First-principles data

alpha-MgCl$_{2}$ (R-3m) by LDA → calculated E$_{g}$ (direct) 5.255 eV [measured: band gap 9.2 eV]
Cs3RbCu2P2 (Pm), -3.6% biaxial strain in the (100) plane by PBEsol+D3(BJ) → calculated E$_{g}$ (direct) 0.883 eV